tantalum niobium molybdenum phosphide (TaNb₂MoP₄) (space group P3m1), in the unit cell of TaW₂MoP₄
functional: LDA (VWN)
electronic density of states near the Fermi level (within about 0.2 eV): 0.313 states/eV per atom

Mo₂Zn intermetallic (space group P-3m1), in the unit cell of Mo₂Al
functional: MS2
electronic density of states near the Fermi level (within about 0.2 eV): 0.354 states/eV per atom
average Fermi velocity: 5.909 10⁵ m/s

V6RhPd (space group Pm-3)
functional: r²SCAN
electronic density of states near the Fermi level (within about 0.2 eV): 1.136 states/eV per atom

platinum digermanide (space group Fm-3m)
functional: r²SCAN
electronic density of states near the Fermi level (within about 0.2 eV): 0.375 states/eV per atom
average Fermi velocity: 7.840 10⁵ m/s

Ga₂Se₂Te (space group R-3m)
functional: r²SCAN+SOC
electronic density of states near the Fermi level (within about 0.2 eV): 0.252 states/eV per atom

IrPt₂Ag intermetallic (space group Pmmm), in the unit cell of IrPt₂Cu
functional: GGA-PBEsol
electronic density of states near the Fermi level (within about 0.2 eV): 1.107 states/eV per atom
average Fermi velocity: 2.851 10⁵ m/s

Pb₂AsI (space group R-3m)
functional: HSE
electronic density of states near the Fermi level (within about 0.2 eV): 0.023 states/eV per atom

Gd₃RhZn₂ intermetallic (space group P4/mmm)
functional: r²SCAN
electronic density of states near the Fermi level (within about 0.2 eV): 0.602 states/eV per atom
spin polarization near EF: -2.07 %
Hill shear modulus: 28.33 GPa
E_Hill: 75.28 GPa
C11: 111.1 GPa
C12: 58.60 GPa

Al2Sn2Se3S (space group Fmm2), -4.5% uniaxial strain along [010], other dimensions held
functional: GGA-PBEsol
electronic density of states near the Fermi level (within about 0.2 eV): 0.233 states/eV per atom
energy relative to the unstrained structure: 9.346 meV/atom
longitudinal stress in uniaxial tension (+) or compression (−): -2.995 GPa

Ta2WMo (space group F-43m)
functional: HSE
electronic density of states near the Fermi level (within about 0.2 eV): 0.619 states/eV per atom
average Fermi velocity: 7.817 10⁵ m/s

strontium indium germanide (SrInGe) (space group C2/m)
functional: r²SCAN+D3(BJ)
electronic density of states near the Fermi level (within about 0.2 eV): 0.187 states/eV per atom

B19 PtMo
functional: r²SCAN
electronic density of states near the Fermi level (within about 0.2 eV): 0.650 states/eV per atom
average Fermi velocity: 4.069 10⁵ m/s
Hill shear modulus: 149.3 GPa
E_Hill: 383.6 GPa
Poisson's ratio (Voigt–Reuss–Hill average): 0.285
vL (polycrystal): 5.582 km s⁻¹

In₃GaBi₄ intermetallic (space group P-43m)
functional: BEEF-vdW
electronic density of states near the Fermi level (within about 0.2 eV): 0.138 states/eV per atom

SnVS₃Se (space group P3m1), in the unit cell of VPtS₃Se
functional: SCAN+rVV10
electronic density of states near the Fermi level (within about 0.2 eV): 0.220 states/eV per atom
spin polarization near EF: 88.73 %
maximum atom-resolved spin moment: 1.319 Bohr magnetons

AlIn₄As₃Sb₂ (space group R3m), under biaxial strain of +1.5% in the (0001) plane
functional: AM05
electronic density of states near the Fermi level (within about 0.2 eV): 0.044 states/eV per atom

VMnGa2 (space group F-43m)
functional: SG4
electronic density of states near the Fermi level (within about 0.2 eV): 0.177 states/eV per atom
average Fermi velocity: 2.196 10⁵ m/s